First-principles data

Q: What does RPBE give for MnP-type NiSi [No. 62] (remark: doubtful: it includes the strain energy of another functional's geometry)?
A: The E_form is -0.45 eV per atom.
When NiSi (Pnma) is measured, the formation enthalpy is -85.9 kJ/mol.

Task: estimate the MACE-MPA-0 (machine-learned potential) result for TiO2 [P63/mmc].
Answer: E_form -3.16 eV per atom
Measurements on TiO2 (rutile, P42/mnm) find a formation enthalpy of -944 kJ/mol (298 K).

Q: What does DFT (PBE) give for AuCu2AsSe2S2 [No. 35]?
A: The E_form is -0.06 eV per atom.

Q: What does DFT-LDA give for Ta2WMoSi8 [No. 35] (remark: doubtful: it includes the strain energy of another functional's geometry)?
A: The E_form is -0.48 eV per atom.

Task: estimate the DFT (r2SCAN) result for elpasolite Rb2NaScF6 (remark: doubtful: it includes the strain energy of another functional's geometry).
Answer: E_form -3.59 eV per atom

Task: estimate the DFT-LDA result for Cd2AsCl [No. 156] (remark: doubtful: it includes the strain energy of another functional's geometry).
Answer: E_form -0.30 eV per atom

Q: What does MS2 give for Pt4TeSSe6 [No. 6] (remark: doubtful: it includes the strain energy of another functional's geometry)?
A: The E_form is -0.34 eV per atom.

Q: What does SCAN give for MgZnSSe [No. 156] (remark: doubtful: it includes the strain energy of another functional's geometry)?
A: The E_form is -1.14 eV per atom.